Calculated properties

| formula | case | functional | remark | result |
|---|---|---|---|---|
| amorphous InGaZnO4 surface at a coverage of 6.9 OH per nm² | surface Ga atom (bonded to 4 O; 4.7 Å below the adsorbate-free surface's top heavy atom) beside the adsorbed product of the step O-H* + O-AlCl2* → (O)2AlCl* + HCl (earlier: AlCl3 monomer binds at O-H and loses Cl as HCl), areal coverage of 0.86 per square nanometer | PBEsol ΔSCF on r²SCAN+rVV10 geometries | its lab check passed, but had no case like this; one small patch, and a learned potential made the glass; the surface is metastable, as it has a lower form; the product may have lower forms | core-level Ga 2p3/2 binding-energy shift (relative to the substrate's own line) -0.16 eV |
| otherwise H-covered Si(110) | band of the antisymmetric Sn-Cl stretch of Cl bonded to Sn (2 modes per cell) at the reacting site after the step SnCl4(g) → SnCl3* + Cl* (at two bonded surface atoms (bare Si and bare Si)), 1.3 nm² cell | r²SCAN+rVV10 | not checked against measurements; the product may have lower forms | infrared intensity (per cell, field normal to the surface) 5.8 km/mol |
| adjacent Co_Mo–O_S complex in free-standing monolayer 2H-MoS2 | - | HSE06 | such sites, shapes and spins missed their lab check | Bader charge of the O atom (charge -2) -1.09 e |
| the reaction Ni(CH3)Cl* + H* → NiCl* + CH4* on Al-terminated Ni2Al3(10-11) | - | rev-vdW-DF2 | this method missed its lab check; the saddle is only one stage's, and another may be higher; DFT didn't follow the whole path | activation barrier from the separately adsorbed reactants 1.13 eV |